HSE06 run on Cs4RbLiO2Se in P4/mmm, no. 123 finished: calculated minimum direct band gap = 1.917 eV
LDA run on Be4Zn2Se5Te in P3m1, no. 156 finished: calculated minimum direct band gap = 1.710 eV